Simulation summary

Compound	Case	Functional	Remark	Result
gaseous Cu(thd)	name: (2,2,6,6-tetramethyl-3,5-heptanedionato)copper	r2SCAN-D4//ωB97X-D3(BJ)	not checked against measurements; the double hybrid and the other functionals disagree	vertical ionization potential 7.23 eV; first adiabatic ionization energy 6.97 eV
gaseous SnF3	name: tin trifluoride	PBE0-D3(BJ)//ωB97X-D3(BJ)	not checked against measurements	vertical ionization potential 11.20 eV; first adiabatic ionization energy 10.16 eV; vertical electron affinity EA_v 3.42 eV; adiabatic electron affinity (AEA) 4.02 eV; negative-ion vertical detachment energy 4.48 eV
gaseous Ni(dmamp)	name: (1-dimethylamino-2-methyl-2-propoxo)nickel	PBE0-D3(BJ)//ωB97X-D3(BJ)	not checked against measurements	vertical ionization potential 6.39 eV; first adiabatic ionization energy 6.20 eV; vertical electron affinity EA_v 0.23 eV
gaseous TeH(NEtMe)	name: (ethylmethylamido)hydridotellurium	ωB97M-V//ωB97X-D3(BJ)	not checked against measurements	vertical ionization potential 8.27 eV; adiabatic EA (anion relaxes to weakly associated fragments) 0.70 eV; E(neutral) − E(anion) at the optimised anion geometry (weakly bound fragments) 2.30 eV
gaseous MoO(acac)2	name: bis(acetylacetonato)oxomolybdenum	r2SCAN-D4//ωB97X-D3(BJ)	not checked against measurements	vertical ionization potential 5.39 eV; first adiabatic ionization energy 5.08 eV; vertical electron affinity EA_v 0.64 eV
gaseous Rh(PMe3)	name: (trimethylphosphine)rhodium	B2GP-PLYP-D3(BJ)//ωB97X-D3(BJ)	not checked against measurements	vertical ionization potential 6.45 eV; first adiabatic ionization energy 6.28 eV
gaseous GaHMe	name: hydrido(methyl)gallium	r2SCAN-D4//ωB97X-D3(BJ)	not checked against measurements	vertical ionization potential 7.58 eV; first adiabatic ionization energy 6.54 eV; vertical electron affinity EA_v 0.51 eV; adiabatic electron affinity (AEA) 0.94 eV; negative-ion vertical detachment energy 1.25 eV
gaseous Zr(O)H2	name: dihydridooxozirconium	CCSD(T)//ωB97X-D3(BJ)	not checked against measurements	vertical ionization potential 10.16 eV; adiabatic ionization potential with rearrangement of the cation 7.56 eV; vertical electron affinity EA_v 1.25 eV; adiabatic electron affinity (AEA) 1.39 eV; negative-ion vertical detachment energy 1.42 eV
gaseous TiCl3(acac)	name: (acetylacetonato)trichlorotitanium	r2SCAN-D4//ωB97X-D3(BJ)	not checked against measurements	vertical ionization potential 9.16 eV; first adiabatic ionization energy 8.93 eV; vertical electron affinity EA_v 1.69 eV; adiabatic electron affinity (AEA) 1.92 eV; negative-ion vertical detachment energy 2.30 eV
gaseous PH(tBu)	name: (tert-butyl)hydridophosphorus	B2GP-PLYP-D3(BJ)//ωB97X-D3(BJ)	not checked against measurements	vertical ionization potential 8.52 eV; adiabatic ionization potential with rearrangement of the cation 6.65 eV; vertical electron affinity EA_v 0.91 eV; adiabatic electron affinity (AEA) 0.99 eV; negative-ion vertical detachment energy 1.01 eV
gaseous MoCp2(NH2)2	name: diamidobis(cyclopentadienyl)molybdenum	ωB97M-V//ωB97X-D3(BJ)	not checked against measurements	vertical ionization potential 6.34 eV; adiabatic ionization potential with rearrangement of the cation 5.93 eV
gaseous GaF(OH)	name: fluoro(hydroxo)gallium	PBE0-D3(BJ)//ωB97X-D3(BJ)	not checked against measurements	vertical ionization potential 9.63 eV; first adiabatic ionization energy 8.52 eV; vertical electron affinity EA_v 1.90 eV; adiabatic electron affinity (AEA) 2.38 eV; negative-ion vertical detachment energy 2.84 eV
gaseous ReO3(OMe)	name: methoxotrioxorhenium	r2SCAN-D4//ωB97X-D3(BJ)	not checked against measurements	vertical ionization potential 11.28 eV; first adiabatic ionization energy 11.01 eV; vertical electron affinity EA_v 0.69 eV; adiabatic electron affinity (AEA) 1.26 eV; negative-ion vertical detachment energy 1.96 eV
gaseous MnO	name: manganese monoxide	ωB97M-V//ωB97X-D3(BJ)	spin-contaminated	vertical ionization potential 8.66 eV
gaseous GeH3F	name: fluorogermane	ωB97M-V//ωB97X-D3(BJ)	-	vertical ionization potential 12.40 eV
gaseous SiHMe2Cl	name: chlorodimethylsilane	CCSD(T)//ωB97X-D3(BJ)	not checked against measurements	vertical ionization potential 10.97 eV; first adiabatic ionization energy 10.17 eV
gaseous PH(OMe)	name: hydrido(methoxo)phosphorus	PBE0-D3(BJ)//ωB97X-D3(BJ)	not checked against measurements	vertical ionization potential 8.27 eV; first adiabatic ionization energy 8.01 eV; vertical electron affinity EA_v 0.42 eV; adiabatic electron affinity (AEA) 0.74 eV; negative-ion vertical detachment energy 0.97 eV
gaseous Mo(OH)4	name: tetrahydroxomolybdenum	r2SCAN-D4//ωB97X-D3(BJ)	not checked against measurements	vertical ionization potential 7.62 eV; first adiabatic ionization energy 6.84 eV
gaseous ReO(OH)	name: hydroxooxorhenium	r2SCAN-D4//ωB97X-D3(BJ)	not checked against measurements	vertical ionization potential 8.30 eV; first adiabatic ionization energy 8.26 eV; vertical electron affinity EA_v 1.38 eV; adiabatic electron affinity (AEA) 1.59 eV; negative-ion vertical detachment energy 1.87 eV
gaseous Al(OMe)3	name: trimethoxoaluminium	B2GP-PLYP-D3(BJ)//ωB97X-D3(BJ)	not checked against measurements	vertical ionization potential 10.28 eV; adiabatic ionization potential with rearrangement of the cation 8.98 eV
gaseous SiOF2	name: difluorooxosilicon	B2GP-PLYP-D3(BJ)//ωB97X-D3(BJ)	-	vertical ionization potential 12.23 eV; first adiabatic ionization energy 11.63 eV
gaseous GaMe(NiPr2)	name: (diisopropylamido)(methyl)gallium	ωB97M-V//ωB97X-D3(BJ)	not checked against measurements	vertical ionization potential 6.99 eV; first adiabatic ionization energy 5.42 eV; vertical electron affinity EA_v 0.74 eV; adiabatic electron affinity (AEA) 1.29 eV; negative-ion vertical detachment energy 1.59 eV
gaseous CrO2(OH)	name: hydroxodioxochromium	r2SCAN-D4//ωB97X-D3(BJ)	not checked against measurements; the double hybrid and the other functionals disagree	vertical ionization potential 10.28 eV; first adiabatic ionization energy 9.99 eV; vertical electron affinity EA_v 1.80 eV; adiabatic electron affinity (AEA) 2.29 eV
gaseous SiCpF3	name: (cyclopentadienyl)trifluorosilane	B2GP-PLYP-D3(BJ)//ωB97X-D3(BJ)	not checked against measurements	vertical ionization potential 9.04 eV; first adiabatic ionization energy 8.68 eV
gaseous GaCl(OH)	name: chloro(hydroxo)gallium	PBE0-D3(BJ)//ωB97X-D3(BJ)	not checked against measurements	vertical ionization potential 9.09 eV; first adiabatic ionization energy 8.00 eV; vertical electron affinity EA_v 1.91 eV; adiabatic electron affinity (AEA) 2.57 eV; negative-ion vertical detachment energy 3.21 eV
gaseous Te(iPr)Cl	name: chloro(isopropyl)tellurium	B2GP-PLYP-D3(BJ)//ωB97X-D3(BJ)	not checked against measurements	vertical ionization potential 8.10 eV; first adiabatic ionization energy 8.04 eV; vertical electron affinity EA_v 0.32 eV; adiabatic electron affinity (AEA) 1.48 eV; negative-ion vertical detachment energy 2.47 eV
gaseous ZnI2	name: zinc diiodide	ωB97M-V//ωB97X-D3(BJ)	-	vertical ionization potential 9.75 eV
gaseous Si(GeH3)F3	name: trifluoro(germyl)silane	PBE0-D3(BJ)//ωB97X-D3(BJ)	-	vertical ionization potential 11.46 eV
gaseous BMe2(SiCl3)	name: dimethyl(trichlorosilyl)borane	PBE0-D3(BJ)//ωB97X-D3(BJ)	not checked against measurements	vertical ionization potential 9.80 eV; first adiabatic ionization energy 8.95 eV; vertical electron affinity EA_v 0.50 eV; adiabatic electron affinity (AEA) 1.13 eV; negative-ion vertical detachment energy 1.65 eV
gaseous CHF2CH2	name: 2,2-difluoroethyl radical	CCSD(T)//ωB97X-D3(BJ)	not checked against measurements	vertical ionization potential 10.26 eV; adiabatic ionization potential with rearrangement of the cation 7.61 eV; vertical electron affinity EA_v 0.74 eV; adiabatic EA (anion relaxes to weakly associated fragments) 1.93 eV; E(neutral) − E(anion) at the optimised anion geometry (weakly bound fragments) 4.34 eV
gaseous Sb(SiH3)	name: (silyl)antimony	CCSD(T)//ωB97X-D3(BJ)	not checked against measurements	vertical ionization potential 8.38 eV; first adiabatic ionization energy 8.25 eV; vertical electron affinity EA_v 1.55 eV; adiabatic electron affinity (AEA) 1.63 eV; negative-ion vertical detachment energy 1.72 eV
gaseous Ru(CO)2(PH3)	name: dicarbonyl(phosphine)ruthenium	r2SCAN-D4//ωB97X-D3(BJ)	not checked against measurements	vertical ionization potential 6.99 eV; first adiabatic ionization energy 6.89 eV; vertical electron affinity EA_v 1.10 eV; adiabatic electron affinity (AEA) 1.50 eV; negative-ion vertical detachment energy 1.84 eV